Simulation summary

Calculations on orthorhombic Nb3Ir5 [Amm2] with DFT (PBEsol) yield a mean atomic volume of 15.1 A^3/atom.

Calculations on orthorhombic La2OS2(010) surface [Cmc21] (22.9 Å thick) with MVS yield an electron affinity (EA) of 2.62 eV.

With N12, we obtain for a neutral Pd-on-Bi antisite (11-fold site) in Pd5Bi2 [P-1] (28-atom cell, Bi-rich) (remark: doubtful: it includes the strain energy of another functional's geometry) a formation energy of 1.91 eV.

With MACE-MPA-0 (machine-learned potential), we obtain for rhombohedral CaGa2B2O7 [R-3c] a mean atomic volume of 14.2 A^3/atom.